First-principles data

Ag1 Au1 Cl6 Fr2 (space group #139) by HISS → theoretical band gap 2.34 eV
Al3 La1 Pd1 Pt3 (space group #10) by DFT-r2SCAN → volume 17.7 Å³/atom
zinc indium selenide (space group #111), neutral antisite Zn on the In sublattice, 28-atom cell by DFT-HSE06 → theoretical widest gap near the Fermi level 1.742 eV, theoretical gap between filled and empty levels 0.000 eV; vs observed: undoped ZnIn2Se4 (phase not stated): band gap = 1.82 eV (one of three discrepant reported values)
LaNiFeAl2 (space group P4/nmm) by DFT-PBEsol → density of states within about 0.4 eV of the Fermi level 0.929 states/eV per atom, spin polarisation near the Fermi level -26.15 %, largest spin moment on one atom 0.802 μB